Q: What does r²SCAN with hybrid band edges give for a-Ga0.7Hf0.3O1.65 on GaN (remark: a learned potential made the glass)?
A: The hole barrier is 1.33 eV.

Task: estimate the r²SCAN+rVV10 with HSE06 band edges result for Mg3Sb2 (10-11) (P-3m1) on a CdSe (100) (F-43m) substrate.
Answer: valence offset (film less substrate) 1.56 eV and conduction offset (film less substrate) 0.69 eV